At the PBEsol ΔSCF on r2SCAN+rVV10 geometries level, a C atom (in C2H8N, which has no bond to the surface; bonded to 3 H and N; one of 2 alike) of reacted HNMe2 (turned into C2H8N (with H from the slab, with no bond to the surface)) on α-quartz SiO<sub>2</sub>(10-10) surface with vicinal silanols at 7.6 per square nanometre (coverage 0.76 × 10¹⁴ cm⁻²) (remark: its lab check passed, but had no case like this; other products may be lower) shows a BE(C 1s) relative to E<sub>vac</sub> of the surface prior to adsorption (single-line experimental calibration) of 292.51 eV.